When Ga2InN2Sb (P3m1) is calculated with LAK, the density of states within about 0.2 eV of the Fermi level is 0.186 states/eV per atom. We ran GGA-PBE on TaW2 (Fmmm) (+1.5% uniaxial strain along [010], other dimensions held) and found that its density of states within about 0.2 eV of the Fermi level is 0.468 states/eV per atom, its mean Fermi velocity is 7.335 10⁵ m/s, its energy relative to the unstrained cell is 4.220 meV/atom and its uniaxial stress, positive in tension is 5.464 GPa. We ran GGA-PBE on ordered PdGe0.5Si0.5 (P21) and found that its density of states within about 0.2 eV of the Fermi level is 0.304 states/eV per atom. We ran GGA-PBE on B20 NiSi and found that its density of states within about 0.2 eV of the Fermi level is 0.344 states/eV per atom. When PdAuSn8 (C222) (+0.75% biaxial strain in the (001) plane) is calculated with WC (remark: doubtful), the density of states within about 0.2 eV of the Fermi level is 0.424 states/eV per atom. When ordered W0.5Mo0.5 (Pmm2) is calculated with rev-vdW-DF2, the density of states within about 0.2 eV of the Fermi level is 0.544 states/eV per atom. When rutile NbO2 is calculated with PW91, the density of states within about 0.2 eV of the Fermi level is 0.519 states/eV per atom. We ran rev-vdW-DF2 on ZnGeN2 (P-6m2) and found that its density of states within about 0.2 eV of the Fermi level is 0.372 states/eV per atom. We ran LDA (VWN) on purple plague (AuAl2) (Fm-3m) (-1% uniaxial strain along [111]) and found that its density of states within about 0.2 eV of the Fermi level is 0.307 states/eV per atom and its mean Fermi velocity is 10.77 10⁵ m/s. We ran LDA on L12 Pt3Sn (at 8 GPa) and found that its density of states within about 0.2 eV of the Fermi level is 0.282 states/eV per atom and its mean Fermi velocity is 3.307 10⁵ m/s. When PbSi2CGe2 (Imm2) is calculated with GGA-PBEsol, the density of states within about 0.2 eV of the Fermi level is 0.346 states/eV per atom. As measured, Fe0.5Ni0.5 (alloy, Fm-3m) has an ordered moment of 2.54 μB (single crystal, for Fe, 300 K, disordered, neutron scattering). When NiFe (R-3m) is calculated with GGA-PBEsol, the density of states within about 0.2 eV of the Fermi level is 0.896 states/eV per atom, the mean Fermi velocity is 3.517 10⁵ m/s, the spin polarisation near the Fermi level is -46.13 % and the largest spin moment on one atom is 2.447 μB. When ordered Ta0.5Nb1.5Se3 (Pm) (+2% (001) biaxial strain, out-of-plane dimension fixed) is calculated with GGA-PBEsol, the density of states within about 0.2 eV of the Fermi level is 0.468 states/eV per atom, the energy relative to the unstrained cell is 8.672 meV/atom and the mean in-plane stress, positive in tension is 3.588 GPa. We ran LDA on Ag2CuSn (Pmn21) (at 20 GPa) and found that its density of states within about 0.2 eV of the Fermi level is 0.221 states/eV per atom. We ran GGA-PBE on Sr2RhO4 (I4/mmm) and found that its density of states within about 0.2 eV of the Fermi level is 0.500 states/eV per atom, its spin polarisation near the Fermi level is -24.99 % and its largest spin moment on one atom is 0.475 μB. We ran LDA on TiB (Pnma) and found that its density of states within about 0.2 eV of the Fermi level is 0.512 states/eV per atom.